β-AlxIn1−xGaO3 (x = 0.75)–β-Al0.25In0.5Ga1.25O3 heterointerface on a (010) β-Al0.5In0.5GaO3 substrate; a dielectric-dependent hybrid with spin–orbit coupling; CBO (second layer relative to the first layer) -0.697 eV; calculated band gap of the first layer 5.34 eV; calculated band gap of the second layer 4.56 eV
Si1−xGex (x = 0.875)–Ge1−xSnx (x = 0.0625) heterointerface on a (001) Ge0.9375Sn0.0625 substrate; HSE06 with spin–orbit coupling; CBO (second layer relative to the first layer) -0.122 eV; VBO (first layer relative to the second layer) -0.0897 eV; calculated band gap of the first layer 0.694 eV; calculated band gap of the second layer 0.482 eV
AlAs0.8125Sb0.1875/In0.8125Al0.1875As on InP(001); HSE06 with spin–orbit coupling; CBO (second layer relative to the first layer) -0.565 eV; VBO (first layer relative to the second layer) -0.176 eV; calculated band gap of the first layer 1.49 eV; calculated band gap of the second layer 0.751 eV
GaAs/In0.375Ga0.625As0.3125P0.6875 on GaAs(001); HSE06 with spin–orbit coupling; CBO (second layer relative to the first layer) 0.0482 eV; VBO (first layer relative to the second layer) 0.258 eV; calculated band gap of the first layer 1.30 eV; calculated band gap of the second layer 1.61 eV
InxGa1−xSb (x = 0.5)–aluminum antimonide heterointerface on a (001) In0.25Al0.75Sb substrate; HSE06 with spin–orbit coupling; CBO (second layer relative to the first layer) 0.644 eV; VBO (first layer relative to the second layer) 0.456 eV; calculated band gap of the first layer 0.271 eV; calculated band gap of the second layer 1.37 eV
In0.8125Ga0.1875As/In0.6875Al0.25Ga0.0625As0.9375Sb0.0625 on InP(001); HSE06 with spin–orbit coupling; CBO (second layer relative to the first layer) 0.280 eV; VBO (first layer relative to the second layer) 0.0527 eV; calculated band gap of the first layer 0.421 eV; calculated band gap of the second layer 0.754 eV
In0.25Ga0.75As0.1875Sb0.8125–AlxGa1−xSb (x = 0.125) heterointerface on a (001) GaSb substrate; HSE06 with spin–orbit coupling; CBO (second layer relative to the first layer) 0.366 eV; VBO (first layer relative to the second layer) 0.0151 eV; calculated band gap of the first layer 0.335 eV; calculated band gap of the second layer 0.716 eV
InxGa1−xAs (x = 0.4375)–InxAl1−xAs (x = 0.25) heterointerface on a (001) GaAs substrate; HSE06 with spin–orbit coupling; CBO (second layer relative to the first layer) 0.542 eV; VBO (first layer relative to the second layer) 0.464 eV; calculated band gap of the first layer 0.784 eV; calculated band gap of the second layer 1.79 eV
ZnxMg1−xSe (x = 0.75)–HgxMg1−xS (x = 0.6875) heterointerface on a (001) GaAs substrate; HSE06 with spin–orbit coupling; CBO (second layer relative to the first layer) -1.30 eV; VBO (first layer relative to the second layer) 0.0460 eV; calculated band gap of the first layer 2.54 eV; calculated band gap of the second layer 1.29 eV
gallium nitride–In0.0625Al0.4375Ga0.5N heterointerface on a (10−10) GaN substrate; HSE06 with spin–orbit coupling; CBO (second layer relative to the first layer) 0.268 eV; calculated band gap of the first layer 3.22 eV; calculated band gap of the second layer 3.73 eV
aluminum arsenide–AlAs1−xPx (x = 0.5) heterointerface on a (001) AlAs0.5P0.5 substrate; HSE06 with spin–orbit coupling; CBO (second layer relative to the first layer) -0.0805 eV; VBO (first layer relative to the second layer) 0.305 eV; calculated band gap of the first layer 1.84 eV; calculated band gap of the second layer 2.06 eV
AlAs0.125Sb0.875/GaSb on GaSb(001); HSE06 with spin–orbit coupling; CBO (second layer relative to the first layer) -0.405 eV; VBO (first layer relative to the second layer) -0.514 eV; calculated band gap of the first layer 1.51 eV; calculated band gap of the second layer 0.589 eV
AlAs1−xPx (x = 0.8125)–aluminum phosphide heterointerface on a (001) AlP substrate; HSE06 with spin–orbit coupling; CBO (second layer relative to the first layer) -0.00489 eV; VBO (first layer relative to the second layer) 0.173 eV; calculated band gap of the first layer 2.08 eV; calculated band gap of the second layer 2.25 eV
β-Ga2O3/β-AlGaO3 on β-Ga2O3(010); a dielectric-dependent hybrid with spin–orbit coupling; CBO (second layer relative to the first layer) 1.06 eV; calculated band gap of the first layer 5.04 eV; calculated band gap of the second layer 6.12 eV
GaAs1−xPx (x = 0.875)–gallium arsenide heterointerface on a (001) GaAs substrate; HSE06 with spin–orbit coupling; CBO (second layer relative to the first layer) -0.0832 eV; VBO (first layer relative to the second layer) -0.227 eV; calculated band gap of the first layer 1.61 eV; calculated band gap of the second layer 1.30 eV
InxGa1−xAs (x = 0.4375)–indium phosphide heterointerface on a (001) InP substrate; HSE06 with spin–orbit coupling; CBO (second layer relative to the first layer) 0.303 eV; VBO (first layer relative to the second layer) 0.454 eV; calculated band gap of the first layer 0.627 eV; calculated band gap of the second layer 1.38 eV
InP0.5625Sb0.4375/In0.125Al0.5625Ga0.3125Sb on In0.125Al0.875Sb(001); HSE06 with spin–orbit coupling; CBO (second layer relative to the first layer) 0.897 eV; VBO (first layer relative to the second layer) -0.154 eV; calculated band gap of the first layer 0.455 eV; calculated band gap of the second layer 1.20 eV
In0.4375Al0.4375Ga0.125As0.875P0.125–Zn0.5625Cd0.4375S0.375Te0.625 heterointerface on a (110) InP substrate; HSE06 with spin–orbit coupling (remark: this method failed a lab check: barrier for electrons); CBO (second layer relative to the first layer) 0.112 eV
GaAs1−xSbx (x = 0.4375)–AlxGa1−xAs (x = 0.9375) heterointerface on a (001) GaAs0.625Sb0.375 substrate; HSE06 with spin–orbit coupling; CBO (second layer relative to the first layer) 0.124 eV; VBO (first layer relative to the second layer) 0.830 eV; calculated band gap of the first layer 0.776 eV; calculated band gap of the second layer 1.73 eV
Zn0.1875Cd0.8125Se/Hg0.25Cd0.25Mg0.5S0.4375Se0.5625 on InP(001); HSE06 with spin–orbit coupling; CBO (second layer relative to the first layer) 0.153 eV; VBO (first layer relative to the second layer) 0.443 eV; calculated band gap of the first layer 1.46 eV; calculated band gap of the second layer 2.05 eV
InxAl1−xAs (x = 0.5625)–In0.8125Ga0.1875As0.375P0.625 heterointerface on a (001) InP substrate; HSE06 with spin–orbit coupling; CBO (second layer relative to the first layer) -0.266 eV; VBO (first layer relative to the second layer) 0.0277 eV; calculated band gap of the first layer 1.29 eV; calculated band gap of the second layer 1.05 eV
Si1−xGex (x = 0.65625)–Si0.625Ge0.34375Sn0.03125 heterointerface on a (001) Si0.5Ge0.5 substrate; HSE06 with spin–orbit coupling; CBO (second layer relative to the first layer) -0.175 eV; VBO (first layer relative to the second layer) 0.210 eV; calculated band gap of the first layer 0.911 eV; calculated band gap of the second layer 0.945 eV
β-(AlxGa1−x)2O3 (x = 0.375)–β-(AlxGa1−x)2O3 (x = 0.125) heterointerface on a (−201) β-Al0.75Ga1.25O3 substrate; a dielectric-dependent hybrid with spin–orbit coupling; CBO (second layer relative to the first layer) -0.410 eV; calculated band gap of the first layer 5.95 eV; calculated band gap of the second layer 5.42 eV
Al0.75Ga0.25As0.4375P0.5625–AlAs1−xPx (x = 0.0625) heterointerface on a (001) GaAs substrate; HSE06 with spin–orbit coupling; CBO (second layer relative to the first layer) 0.113 eV; VBO (first layer relative to the second layer) -0.00679 eV; calculated band gap of the first layer 1.88 eV; calculated band gap of the second layer 1.99 eV